the reaction Rh(MeCp)(chd)* → Rh(MeCp)* + chd* on Rh(211) precovered with 7.3 CO per nm², 1.78 nm² cell, chd: 1,3-cyclohexadiene
functional: r2SCAN+rVV10//rev-vdW-DF2
remark: the same calculation in rev-vdW-DF2 missed its lab check on clean surfaces' barriers; the saddle has no imaginary mode on a rigid slab; the layer rearranges into a higher form than its reference, and a lower one may exist; the saddle is mainly another motion than the bond's breaking; the slab's lower magnetic state isn't used; the clean surface's value is doubtful; it binds differently on the clean surface
ΔΔE_TS (covered − clean, each vs. gas phase): 2.22 eV

the reaction Ru(CH2CHCHCH2)(PhEt)* → Ru(CH2CHCHCH)(PhEt)* + H* on Ru(0001) precovered with 1.3 PhEt per nm², 1.59 nm² cell, PhEt: ethylbenzene
functional: r2SCAN+rVV10//rev-vdW-DF2
remark: the same calculation in rev-vdW-DF2 missed its lab check on clean surfaces' barriers
ΔΔE_TS (covered − clean, each vs. gas phase): 0.76 eV